Computed values

[LDA on r2SCAN+rVV10 geometries] a free-standing (-111) film of 6 cation layers cut from monoclinic (P21/c) HfO2, with 2 H2O taken up on each face, doped with 2 Gd for Hf and 1 O vacancy per 44 Å² cell, dopants in the second cation layer (remark: the same calculation in r2SCAN+rVV10 missed its lab check): segregation energy from the film's middle (negative if favorable) = -0.301 eV per Gd